Calculated properties

| formula | system | functional | remark | solution energy (from the free gas, negative if bound) [eV] |
|---|---|---|---|---|
| a-ZrO$_2$ | one N2 molecule, min.-energy site, 1 cell, d(center–nearest atom) = 2.21 Å in pristine glass, min. contact d(N···O) = 2.24 Å | r2SCAN on r2SCAN+rVV10 geometries | not checked against measurements; a learned potential made the glass; for the intact gas, which may also react with the glass | 1.46 |